Q: What does vdW-DF3-opt1 give for a tetragonal MgSeO4(100) slab (I-4) (5.4 Å film)?
A: The ionization potential is 8.41 eV.